Computed values

Compound, System, Theory, Remark, "Al 2p BE (vs. EF, calibrated to one measured line) [eV]"
TiN(001)–amorphous SiO2–TiN(001) junction with O added at an areal density of 1.7 nm⁻², added Al atom (bonded to 2 O at 1.79 to 1.82 Å and 1 Ti at 2.99 Å; 2.0 Å into the amorphous SiO2 from the electrode's outer plane) at Al on N's site (2.0 Å into the amorphous SiO2 from the electrode's outer plane) in a stack, PBEsol ΔSCF on r²SCAN geometries, atoms' shifts narrowly missed their lab check; one small model of the interface; atoms move off their sites; the oxide's binding energies are probably too high, 73.66